Simulation summary

When the (100) surface of KHg2AlS4 (I222) (12.8 Å film) is calculated with vdW-DF2 (remark: doubtful: it includes the strain energy of another functional's geometry), the surface energy γ is 0.48 J/m^2. When a (100) slab of FeCoScGe<sub>2</sub> (I-4m2) (7.7 Å thick layer) is calculated with HISS (remark: doubtful: it includes the strain energy of another functional's geometry), the surface energy γ is 0.18 J/m^2. We ran r2SCAN+D3(BJ) on an atomically thin sheet of Sn<sub>3</sub>Nb<sub>2</sub>S<sub>7</sub>Se<sub>3</sub> (Cm) (1-layer-thick film) and found that its CBM depth below vacuum is 5.56 eV. When the (11-20) surface of Ni2AgIn2 (P3m1) (4.3 Å film) is calculated with HSE06 (remark: doubtful), the electronic DOS in a window of about ±0.2 eV centered on the Fermi energy is 0.468 states/eV per atom. We ran HSE06 on the (11-20) surface of HgZn3S4 (P3m1) (5.8 Å film) and found that its surface energy γ is 0.36 J/m^2. When arsenic substituting for selenium (As<sub>Se</sub>) (site 2 of 4) in ZrHf<sub>4</sub>S<sub>6</sub>Se<sub>4</sub> (P3m1) (sublattice concentration 1/12) is calculated with HSE06+D3(BJ), the calculated maximum gap around the Fermi energy is 0.700 eV and the calculated energy of the lowest unoccupied state relative to the highest occupied state is 0.000 eV. When Cu<sub>2</sub>Co (I4/mmm) is calculated with SevenNet-l3i5 (machine-learned potential), the compression modulus is 188 GPa. When Au substituting for Mg (4-fold site) in Mg2TiO4 (P4122) (1 in 8) is calculated with vdW-DF-cx (remark: doubtful: it includes the strain energy of another functional's geometry), the substitutional energy is 7.37 eV.